Al₂O₃ (R3̄c), corundum prototype, 1D strain along the normal to (112̄0), transverse lattice vectors frozen by HSE06 on r2SCAN geometries (remark: past the first instability in r2SCAN; on a coarse k-mesh that may miss the band edges) -> band gap (at r2SCAN's highest stress) 5.71 eV
2H-MoS₂, Bᵢ by HSE06 hybrid DFT (remark: a lower state may be missing; this method missed its lab check) -> transition level above valence band (+1/-1) 0.54 eV, transition level below conduction band (+1/-1) 0.91 eV
bare amorphous InGaZnO4, Cl atom (bonded to O and Zn of the surface) of reacted Cl2 (split into Cl (on Zn) and Cl (on O and Zn)), coverage 0.86 per nm² by r2SCAN ΔSCF on r2SCAN+rVV10 geometries (remark: not checked against measurements; one small patch, and a learned potential made the glass; other products may be lower; less sure, as electrons probably drifted into a level that the hole pulls down) -> core-level Cl 2p3/2 binding-energy shift (relative to Cl bonded to Cl in gaseous Cl2) -0.96 eV, final-state (screening) part of the Cl 2p3/2 shift (relative to Cl bonded to Cl in gaseous Cl2) -2.49 eV
bare Mo(110), tetrakis(dimethylamido)molybdenum adsorbed on a full inhibitor layer of acetylacetone (enol) (bound by Hacac → C5H7O2* + ½ H2; 3.3 per nm²), 1.54 nm² cell, gas at 10 Pa by transition-state theory on rev-vdW-DF2//r2SCAN+rVV10 (remark: not checked against measurements; with estimated vibrations) -> log10 of the equilibrium fractional coverage by the intact molecule, ignoring reactions (250 °C) -9.6
gas-phase dissociative electron attachment e⁻ + Ta(NtBu)(NEt2) → Ta(NEt2) + NtBu⁻ by PBE0-D3(BJ)//ωB97X-D3(BJ) (remark: not checked against measurements) -> thermochemical threshold energy at 0 K 5.65 eV
H-covered Si(001)-2×1, strained by +3.0% in its plane, reaction H* + H* → H2(g) (recombinative desorption) with one atom from each of two neighbouring top atoms that aren't dimerised (SiH-H and SiH-H), periodic surface cell, 2.51 nm² by RPBE//r2SCAN+rVV10 (remark: not checked against measurements) -> reaction energy (to the separated products) 0.00 eV, reaction energy (to the adsorbed products, before desorption) -0.01 eV, desorption energy of the gaseous product 0.00 eV
wurtzite GaN (P6₃mc), Ge_N, charge +2, spin 3/2, about C3v symmetry, nucleus: N with 4 Ga at 1.90 to 1.97 Å, 3.2 Å from the atom with the most spin, mean of 3 alike by PBEsol on HSE06 geometries -> isotropic ¹⁴N hyperfine coupling a 3.08 MHz, axial ¹⁴N hyperfine coupling b (A∥ = a + 2b) 1.55 MHz, quadrupole coupling eQVzz/h of ¹⁴N 0.53 MHz, net spin on the atom (in its Voronoi cell) 0.090 electrons
bare monoclinic ZrO2(-111), ordered monolayer of the phosphonic acid C11H25O3P (R-PO(OH)2 → RPO3H* + H*, R = undecyl, H* on a surface anion), 4.51 molecules per nm², 2 per cell by BEEF-vdW on rev-vdW-DF2 geometries (remark: this kind of calculation missed its lab check; such changes were mostly too negative; a proton has passed between the heads, so the equation gives their average form) -> change in work function on coating (the step in the vacuum level, with no band bending) -0.72 eV
BCl3 adsorbed on amorphous SiO2 with 2.1 OSiMe3 and 2.1 OH per nm², coverage 0.69 per nm², intact by RPBE-D3//r2SCAN+rVV10 (remark: not checked against measurements; distant slab atoms move, so it may depend on the cell's size; one small patch, and a learned potential made the glass; the surface is metastable, as it has a lower form; at best metastable, as a reacted form is lower in r2SCAN+rVV10) -> adsorption energy (negative if bound) -0.39 eV
gaseous WMe6⁺, doublet, rearranged, cation of: hexamethyltungsten by ωB97X-D3(BJ) -> zero-point energy 5.894 eV
4H-SiC (P63mc), Zr on C's site, on the 2a site with 4 Si neighbours at a mean 1.89 Å by HSE06 hybrid DFT (remark: less sure for a partly filled d or f shell; the host's gap may be too narrow) -> transition level above valence band (0/-1) 2.76 eV, transition level below conduction band (0/-1) 0.38 eV
gaseous Ru(CO)4(SMe2), name: tetracarbonyl(dimethyl sulfide)ruthenium by binary-encounter-Bethe (BEB) theory on Hartree-Fock orbitals with an ωB97M-V threshold (remark: not checked against measurements; Hartree-Fock's electronic state may differ from DFT's) -> electron-impact ionization rate coefficient (Maxwellian electrons, kT = 2 eV) 7.9e-16 m³/s, electron-impact ionization rate coefficient (Maxwellian electrons, kT = 3 eV) 4.9e-15 m³/s, electron-impact ionization rate coefficient (Maxwellian electrons, kT = 5 eV) 2.8e-14 m³/s, electron-impact ionization rate coefficient (Maxwellian electrons, kT = 10 eV) 1.5e-13 m³/s
HCHO on the Si-terminated (110) surface of Mo₃Si by rev-vdW-DF2 -> shortest bond from adsorbate C to surface Si 1.96 Å, shortest bond from adsorbate O to surface Mo 1.96 Å, C-H bond length within the adsorbate 1.11 Å, C-O bond length within the adsorbate 1.41 Å
surface reaction Al(CH₂CHCH₂)I₂_ads → AlI₂_ads + CH₂CHCH₂_ads at the Al/Ni-terminated (110) surface of NiAl by RPBE//rev-vdW-DF2 (remark: this method puts whole depositions too far uphill; a bond is so stretched that an adsorbate may be little more than its pieces) -> reaction energy (each species adsorbed separately) 0.24 eV
beta-Ga2O3 (C2/m), As on O's site, charge 0, spin 1/2, on the O site with 3 Ga at a mean 1.91 Å, about Cs symmetry, nucleus: O with 3 Ga at 1.86 to 1.95 Å, 2.81 Å from the atom with the most spin, mean of 2 alike by DD-PBE0 on HSE06 geometries (remark: this charge is never the stable one) -> isotropic ¹⁷O hyperfine coupling a -42.9 MHz, axial ¹⁷O hyperfine coupling b (A∥ = a + 2b) -9.57 MHz, quadrupole coupling eQVzz/h of ¹⁷O 5.37 MHz, net spin on the atom (in its Voronoi cell) 0.064 electrons
amorphous In-Zn oxide (In:Zn = 1:2), 11 non-hydroxyl O atoms (those within 4 Å of the defect) at interstitial H (charge +1; as a hydroxyl; nearest metals Zn at 2.4 Å, Zn at 2.6 Å, Zn at 2.6 Å, In at 2.7 Å and In at 2.8 Å) by r2SCAN meta-GGA (remark: not checked against measurements; a learned potential made the glass; without the cell's charged background, about 0.2 eV higher per unit of positive charge) -> mean initial-state O 1s binding-energy shift (relative to the same atoms without the defect) 0.11 eV
clean Rh(111), MoCl5 adsorbed, simulation cell cross-section 0.99 nm² by transition-state theory on rev-vdW-DF2//r2SCAN+rVV10 (remark: this method missed its lab check on desorption; its electronic state is in doubt; r2SCAN+rVV10's magnetism here may be an artefact) -> Arrhenius activation energy of molecular desorption (250 °C) 4.22 eV, log10 of the rate constant of molecular desorption in s⁻¹ (150 °C) -32.0, log10 of the rate constant of molecular desorption in s⁻¹ (250 °C) -22.4, log10 of the rate constant of molecular desorption in s⁻¹ (350 °C) -15.9, log10 of the rate constant of molecular desorption in s⁻¹ (450 °C) -11.2
gas-phase electron-impact dissociative ionization SnF + e⁻ → F⁺ + Sn + 2e⁻ by B2GP-PLYP-D3(BJ)//ωB97X-D3(BJ) (remark: not checked against measurements; an atom's spin-orbit lowering may be too small) -> thermochemical threshold energy at 0 K 22.27 eV
isolated neutral Si–Y atom pair, pair energy minus the sum of the isolated-atom energies, lowest state found by scalar-relativistic MP2 (remark: not checked against measurements) -> interaction energy (0.6 Å apart) 617.9 eV, interaction energy (0.7 Å apart) 377.0 eV, interaction energy (0.8 Å apart) 247.3 eV, interaction energy (0.9 Å apart) 167.8 eV, interaction energy (1 Å apart) 113.3 eV, interaction energy (1.1 Å apart) 74.90 eV
m-HfO₂ (1̄11) slab in vacuum (P21/c, 6 cation layers), bare, doped with 1 La for Hf and 1 F for O per 44 Å² cell, dopants in the second cation layer by r2SCAN on r2SCAN+rVV10 geometries (remark: not checked against measurements) -> solution energy (taking up hexagonal La2O3 and HF and giving off monoclinic HfO2 and H2O) 0.185 eV per La, change on doping in the vacuum-level step (face near the dopants minus far face) 0.48 eV
gas-phase dissociation MeOCH2CH2OMe⁺ → CH3OCH2CH2OCH2⁺ (rearranged) + H, parent molecule: 1,2-dimethoxyethane by ωB97M-V//ωB97X-D3(BJ) (remark: not checked against measurements) -> dissociation energy at 0 K 1.31 eV
lone chromium adatom on suspended monolayer 1H-WS₂ with one W and three of its coordinating S atoms missing, cut from the upper surface by r2SCAN+rVV10 (remark: not checked against measurements; leaving the opening costs more) -> barrier to pass through the sheet from where it lands (from above) 0.18 eV, barrier to pass through the sheet from where it lands (from below) 0.06 eV
polar o-HfO₂ with 6.25% of the cations replaced by Mg and 3.12% of the O sites left vacant as compensation, Hf₃₀Mg₂O₆₂ SQS (one configuration), (001) film, in-plane strain 0% biaxial, single domain, long axis labelled 1, polarization axis labelled 3 with its sense taken from the fluorite parent by r2SCAN+rVV10 -> clamped-ion piezoelectric constant e33 0.53 C/m², internal-strain part of the piezoelectric constant e33 -1.35 C/m², clamped-ion elastic constant C33 451 GPa
Pca2₁ HfO₂ with Lu on 3.12% and Ta on 3.12% of the cation sites, σ = 0, one Hf₃₀LuTaO₆₄ SQS supercell, coherent polarization reversal with polar/spacer layer exchange by HSE06 on r2SCAN+rVV10 geometries (remark: another path to the same state is lower) -> calculated band gap (at the transition state) 5.85 eV